Calculated properties

Hf2ZrNbO8 [P-4m2]
functional: optB88-vdW
remark: doubtful
DOS within ~0.4 eV of E_F: 0.262 states/eV per atom

SbTaAs₂Cl₂ [P3m1, No. 156], pressure: 8 GPa
functional: PBE+D3(BJ)
volume change: -17.34 %